Simulation summary

tetragonal Ba2MgAu4Sn3 (P-4m2) / r²SCAN / permittivity at 633 nm (ε1): -0.28 / permittivity at 633 nm (ε2): 20
tetragonal Mg3TiPd12 (P4/mmm) / r²SCAN / mean Bader basin volume (Mg): 5.4 Å³ / mean Bader basin volume (Ti): 9.5 Å³ / mean Bader basin volume (Pd): 18.0 Å³
tetragonal Ir2VGa (P4/mmm) / r²SCAN / mean Bader basin volume (Ir): 18.1 Å³ / mean Bader basin volume (V): 9.0 Å³ / mean Bader basin volume (Ga): 10.1 Å³
tetragonal Pd7AsP2 (I4/mmm) / r²SCAN / elastic constant (C11): 227 GPa / elastic constant (C12): 146 GPa / elastic constant (C13): 127 GPa / elastic constant (C33): 230 GPa / elastic constant (C44): 46.6 GPa / elastic constant (C66): 4.9 GPa
CeRh3B2 (P6/mmm) / r²SCAN / interband ε2 (0.5 eV): 29 / interband ε2 (0.75 eV): 26 / interband ε2 (1 eV): 42 / interband ε2 (1.25 eV): 34 / interband ε2 (1.5 eV): 27 / interband ε2 (2 eV): 19
triclinic Ge2WF8 (P-1) / HSE06 / calculated band gap: 2.3 eV
orthorhombic TlCdScF6 (Imma) / r²SCAN / r2SCAN gap without the coupling: 5.21 eV
orthorhombic TaMnNiPt (Pmmm) / r²SCAN / magnetisation: 0.41 T / spin polarisation at Fermi level: -85 %
monoclinic PdIBr (P2_1/c) / r2SCAN+rVV10 / field gradient Vzz (I): -66.3 ×10²¹ V/m² / field gradient's asymmetry (I): 0.45 / quadrupole coupling size (I): 1104 MHz / highest NQR line (I): 319 MHz / field gradient Vzz (Br): -36.0 ×10²¹ V/m² / field gradient's asymmetry (Br): 0.25
orthorhombic V12CrGe3 (Pmmm) / r²SCAN / field gradient Vzz (Cr): -0.78 ×10²¹ V/m² / field gradient's asymmetry (Cr): 0.41 / quadrupole coupling size (Cr): 2.83 MHz / highest NQR line (Cr): 1.45 MHz
triclinic C5H10N2O7P2 (P-1) / r2SCAN+rVV10 / energy of formation: -0.8 eV/atom
tetragonal Ni11Ge2Se4 (P4mm) / r2SCAN+rVV10 / mean Bader charge (Ni): 0.09 e / mean Bader charge (Ge): 0.22 e / mean Bader charge (Se): -0.37 e